First-principles data

Calculations on the neutral v$_{V}$ defect in VCr$_{2}$O$_{4}$ (Fd$\bar{3}$m) (simulation box of 28 atoms) with r2SCAN meta-GGA yield a DOS near E$_{F}$ (about ±0.4 eV) of 0.156 states/eV per atom, a spin polarisation of the electronic states near the Fermi level of 90.66 %, a net spin magnetisation per cell of 31 μ_B and a maximum local spin moment of 3.020 μ_B.
With DFT (PBE), we obtain for the Se$_{As}$ defect (next to 1 Sn and 3 Zn) in zinc tin arsenide (R3m) (7.14% Se doping) a DOS near E$_{F}$ (about ±0.4 eV) of 0.131 states/eV per atom.
Calculations on Ni$_{5}$Te$_{8}$ (P$\bar{3}$m1) with revTPSS yield a DOS near E$_{F}$ (about ±0.4 eV) of 0.577 states/eV per atom.
Calculations on the neutral S$_{Se}$ defect in Hf$_{2}$S$_{3}$Se (P3m1) (simulation box of 24 atoms) with DFT-LDA (remark: doubtful) yield a DOS near E$_{F}$ (about ±0.4 eV) of 0.210 states/eV per atom.
Calculations on CrMoC$_{2}$ (P$\bar{3}$m1) with DFT (PBE) yield a DOS near E$_{F}$ (about ±0.4 eV) of 0.463 states/eV per atom.
Calculations on the In$_{Mg}$ defect in C15b SnCu$_{4}$Mg (1 out of 4) with PBEsol+SOC yield a DOS near E$_{F}$ (about ±0.4 eV) of 0.184 states/eV per atom.
Calculations on a neutral O vacancy in SrCaCu2O4 (P4/mmm) (32-atom cell) with PBE+D3(BJ) yield a DOS near E$_{F}$ (about ±0.4 eV) of 0.175 states/eV per atom.
Calculations on WNbS$_{3}$Se (C2/m) with rev-vdW-DF2 (remark: doubtful) yield a DOS near E$_{F}$ (about ±0.4 eV) of 0.466 states/eV per atom.
Calculations on a neutral O interstitial in NiCr2O4 (Fd-3m) (28-atom cell) with DFT (PBEsol) yield a DOS near E$_{F}$ (about ±0.4 eV) of 0.484 states/eV per atom, a spin polarisation of the electronic states near the Fermi level of 83.91 %, a net spin magnetisation per cell of 14 μ_B and a maximum local spin moment of 2.623 μ_B.
With DFT (PBEsol), we obtain for Mn$_{2}$PdNi (I4/mmm) (remark: not the ground state) a DOS near E$_{F}$ (about ±0.4 eV) of 0.614 states/eV per atom, a spin polarisation of the electronic states near the Fermi level of -29.91 %, a maximum zone-centre vibrational frequency of the computational cell of 245.9 cm^-1, a maximum local spin moment of 3.668 μ_B, a direction-averaged ω$_{p}$ of 5.811 eV and a basal-plane Drude plasma energy ħω_p of 5.213 eV.
Calculations on Y_Ba (next to 6 Al, 7 Ba, 2 Bi and 1 In) in BiAl10InBa10 (Pmm2) (10% Y) with r2SCAN+rVV10 yield a DOS near E$_{F}$ (about ±0.4 eV) of 0.470 states/eV per atom.
With DFT-LDA, we obtain for the neutral O$_{i}$ defect in Ir$_{3}$Mo (Pm$\bar{3}$m) (simulation box of 32 atoms) a DOS near E$_{F}$ (about ±0.4 eV) of 0.746 states/eV per atom.